| Crystal | Space group | System | Method | Remark | Result |
|---|---|---|---|---|---|
| calcium oxide | - | Bi-on-Ca substitution (BiCa), site fraction 1/16 | rVV10 | doubtful: it includes the strain energy of another functional's geometry | substitution energy 6.47 eV |
| Sr2Ca3IrPd | P-1, No. 2 | - | WC | - | density of states within about 0.4 eV of the Fermi level 0.487 states/eV per atom |
| scheelite-type YVO4 | I41/a | neutral V-on-Y antisite, 24-atom cell | PBEsol | doubtful: differences from other cells or methods may come from unequal k-meshes, smearings or other settings | largest spin moment on one atom 1.402 μB |
| ScPtAgIn | F-43m, No. 216 | - | r2SCAN | - | lattice constant a 6.628 Å; density 10.56 g/cm³; mean distance to the nearest neighbour 2.870 Å; shortest distance between two atoms 2.870 Å |
| cobalt metaborate | C2/c, No. 15 | - | PBEsol+U | not the ground state | largest spin moment on one atom 2.745 μB |
| V2Pt2S3Se5 | Cm | P substituting for S (site 2 of 3), 1 in 6 | rVV10 | doubtful: it relaxed to a cell whose proportions differ from the given one's by over 8% | substitution energy 0.84 eV |
| Y2GaSi2 | P4/mbm | neutral H interstitial, 30-atom cell | r²SCAN+SOC | - | density of states within about 0.4 eV of the Fermi level 0.341 states/eV per atom |
| ScZr2Au6 | C2/m | neutral Zr-on-Au antisite (next to 5 Au, 1 Sc and 4 Zr), 27-atom cell, from the pure elements | r2SCAN | - | formation energy 1.51 eV |
| La3Al3Si | Imm2, No. 44 | (010) surface, 6.6 Å thin film | LDA | - | density of states within about 0.2 eV of the Fermi level 0.962 states/eV per atom |
| Pd3Se | Cmcm, No. 63 | (100) surface, 7.7 Å thin film | HISS | - | density of states within about 0.2 eV of the Fermi level 0.239 states/eV per atom |
| LaCrF6 | Fm-3m, No. 225 | - | r²SCAN+rVV10 | doubtful | electron effective mass 1.95 electron masses |
| Hf6NiGa2 | P-62m | - | PET-OMat-S (machine-learned potential) | - | shear modulus (Hill average) 50.75 GPa; Young's modulus (Hill average) 132.7 GPa; elastic constant C11 184.6 GPa; elastic constant C12 76.86 GPa; elastic constant C13 95.52 GPa; elastic constant C33 133.2 GPa |